DFT results

| Formula | Space group | System | Method | Remark | Result |
|---|---|---|---|---|---|
| MgCdGa4O8 | F-43m | +2% biaxial strain in the (001) plane, other dimensions held | PBE | without LO-TO splitting | highest phonon wavenumber at q = 0 (without LO–TO splitting) 671 cm⁻¹ |
| SnGeSi5C5 | Cm, #8 | - | PET-MAD-S 1.6 (machine-learned potential) | - | atomic volume 17 Å3/atom |